DFT results

With HSEsol, we obtain for orthorhombic HfZr₂TiO₈ (Pmm2) a calculated bandgap energy of 3.74 eV.
With r2SCAN+D3(BJ), we obtain for Tl4Ga4SSe7 (P3m1) a calculated bandgap energy of 0.35 eV.
With LAK, we obtain for tetragonal LuGe₂TaO₆ (P4/mmm) (on the lattice of TiGe2TaO6) (remark: doubtful: so small a gap may close between the k-points) a calculated bandgap energy of 0.07 eV.
Calculations on trigonal Na₂PtSi₂ (P3̄m1) with WC yield a calculated bandgap energy of 0.00 eV.